We ran r2SCAN+rVV10 on the band of the torsion of OH bonded to Si (mixed with the C-C stretch of CH3 bonded to C; one mode per cell) at the reacting site after the step O-HfCl3* + tBuOH → O-HfCl2(OtBu)* + HCl (earlier: HfCl4 binds at O-H and loses Cl as HCl) on alpha-cristobalite SiO2 (101) surface carrying 4.9 × 10¹⁴ single silanols/cm² (1.6 nm² cell) (remark: the product may have lower forms) and found that its share of the named motion in the band is 46 %.